First-principles data

| Compound | Space group | System | Functional | Average strain perpendicular to the loading direction [%] |
|---|---|---|---|---|
| scheelite-type lead tungstate | I4₁/a | +0.5% uniaxial strain along [001] | hybrid DFT (HSE06) | -0.139 |
| TiSn2Pt2Se10 | P3m1 | +2.4% uniaxial strain along [1-100] | r²SCAN+rVV10 | -0.895 |
| Ir3Co | I4/mmm | +2% uniaxial strain along [001] | DFT-PBEsol | -0.581 |
| La₂IrIn₈ | P4/mmm | +1% uniaxial strain along [110] | DFT (r2SCAN) | -0.273 |
| UCoGa₅ | P4/mmm | +2% uniaxial strain along [001] | DFT (r2SCAN) | -0.528 |
| Cd3Be2Se4Te | R3m | +1% uniaxial strain along [0001] | hybrid DFT (HSE06) | -0.327 |
| Zr₆CrSb₂ | P6̄2m | -1.5% uniaxial strain along [1-100] | DFT (r2SCAN) | 0.632 |
| hexagonal tungsten carbide | - | -3% uniaxial strain along [11-20] | DFT (r2SCAN) | 0.617 |